SiO2(101) surface (α-cristobalite) bearing 4.9 OH/nm² as single silanols, reaction O-Fe(C5H5)* + H2O → O-Fe(OH)* + CpH (co-reactant's ligand exchange; following O-H* + FeCp2 → O-Fe(C5H5)* + CpH; the grafted Fe is bonded to one O and one OH of the surface), periodic surface cell, 1.63 nm² | r²SCAN+rVV10 (remark: not checked against measurements) | adsorption energy before reaction (negative if bound): -0.85 eV | reaction energy (from the separated reactants to the separated products): 0.57 eV | reaction energy (from the separated reactants to the separated products, at the best site found): 0.28 eV | reaction energy (from the separated reactants to the adsorbed products, before desorption): -0.53 eV | desorption energy of the gaseous product: 1.10 eV